{"compound": "Cs2CdI3Br", "space_group": "Immm", "method": "r2SCAN+rVV10 shifted to the HSE06 gap", "long-wavelength refractive index": 1.91, "electronic part of the relative permittivity (ε_el)": 3.65, "589 nm refractive index": 1.99, "birefringence in the long-wavelength limit": 0.051, "birefringence (λ = 589 nm)": 0.071, "Abbe number": 13}
{"compound": "Cs4Y2O4(O2)", "space_group": "C2/m", "method": "r2SCAN shifted to the HSE06 gap", "long-wavelength refractive index": 1.84, "electronic part of the relative permittivity (ε_el)": 3.37, "589 nm refractive index": 1.87, "birefringence in the long-wavelength limit": 0.070, "birefringence (λ = 589 nm)": 0.077, "Abbe number": 33}
{"compound": "Cs2RbNbTe4", "space_group": "I-42m", "method": "r2SCAN+rVV10 shifted to the HSE06 gap", "long-wavelength refractive index": 2.35, "electronic part of the relative permittivity (ε_el)": 5.51, "589 nm refractive index": 2.88, "birefringence in the long-wavelength limit": 0.018, "birefringence (λ = 589 nm)": 0.042, "lowest photon energy with direct absorption coefficient α_dir ≥ 1 μm⁻¹ [eV]": 1.88}
{"compound": "P2N6H10S", "space_group": "P21/c", "method": "r2SCAN+rVV10 shifted to the HSE06 gap", "long-wavelength refractive index": 1.75, "electronic part of the relative permittivity (ε_el)": 3.06, "589 nm refractive index": 1.77, "birefringence in the long-wavelength limit": 0.038, "birefringence (λ = 589 nm)": 0.041, "Abbe number": 44}
{"compound": "CaAgScTe3", "space_group": "C2/m", "method": "r2SCAN+rVV10 shifted to the HSE06 gap", "long-wavelength refractive index": 3.11, "electronic part of the relative permittivity (ε_el)": 9.69, "589 nm refractive index": 3.96, "birefringence in the long-wavelength limit": 0.090, "birefringence (λ = 589 nm)": 0.300, "lowest photon energy with direct absorption coefficient α_dir ≥ 1 μm⁻¹ [eV]": 1.49}
{"compound": "PdAlF6", "space_group": "P-1", "method": "r2SCAN shifted to the HSE06 gap", "long-wavelength refractive index": 1.67, "electronic part of the relative permittivity (ε_el)": 2.80, "589 nm refractive index": 1.72, "birefringence in the long-wavelength limit": 0.131, "birefringence (λ = 589 nm)": 0.145, "Abbe number": 19}
{"compound": "C10H10Br6N2O2U", "space_group": "P-1", "method": "r2SCAN shifted to the HSE06 gap + spin-orbit coupling", "long-wavelength refractive index": 1.80, "electronic part of the relative permittivity (ε_el)": 3.24, "589 nm refractive index": 1.85, "birefringence in the long-wavelength limit": 0.281, "birefringence (λ = 589 nm)": 0.312, "Abbe number": 21}
{"compound": "BiTiSbO6", "space_group": "P-31c", "method": "r2SCAN shifted to the HSE06 gap", "long-wavelength refractive index": 2.23, "electronic part of the relative permittivity (ε_el)": 4.97, "589 nm refractive index": 2.32, "birefringence in the long-wavelength limit": 0.039, "birefringence (λ = 589 nm)": 0.032, "Abbe number": 19}
{"compound": "K4InI5", "space_group": "I4/mmm", "method": "r2SCAN+rVV10 shifted to the HSE06 gap", "long-wavelength refractive index": 1.92, "electronic part of the relative permittivity (ε_el)": 3.70, "589 nm refractive index": 2.05, "birefringence in the long-wavelength limit": 0.057, "birefringence (λ = 589 nm)": 0.128, "lowest photon energy with direct absorption coefficient α_dir ≥ 1 μm⁻¹ [eV]": 2.48}
{"compound": "Ba2Cd2O2TeS", "space_group": "P3m1", "method": "r2SCAN+rVV10 shifted to the HSE06 gap", "long-wavelength refractive index": 2.25, "electronic part of the relative permittivity (ε_el)": 5.08, "589 nm refractive index": 2.39, "birefringence in the long-wavelength limit": 0.136, "birefringence (λ = 589 nm)": 0.165, "lowest photon energy with direct absorption coefficient α_dir ≥ 1 μm⁻¹ [eV]": 2.79}
{"compound": "K2LaCeO4", "space_group": "P2/m", "method": "r2SCAN+U shifted to the HSE06 gap", "long-wavelength refractive index": 1.83, "electronic part of the relative permittivity (ε_el)": 3.35, "589 nm refractive index": 1.87, "birefringence in the long-wavelength limit": 0.092, "birefringence (λ = 589 nm)": 0.101, "Abbe number": 26}
{"compound": "SrLuCuSe3", "space_group": "Cmcm", "method": "r2SCAN shifted to the HSE06 gap", "long-wavelength refractive index": 2.56, "electronic part of the relative permittivity (ε_el)": 6.55, "589 nm refractive index": 2.75, "birefringence in the long-wavelength limit": 0.070, "birefringence (λ = 589 nm)": 0.090, "lowest photon energy with direct absorption coefficient α_dir ≥ 1 μm⁻¹ [eV]": 2.74}